Task: estimate the DFT-HSE06 result for CaPdO₃ in P6₃22, #182.
Answer: volume per atom 13.5 Å3/atom

Q: What does SCAN+rVV10 give for Y_Ru⁰ in YRuSi in P4/nmm, #129 (24-atom simulation cell, with respect to the elemental phases) (remark: doubtful: it includes the strain energy of another functional's geometry)?
A: The defect formation energy is 3.08 eV.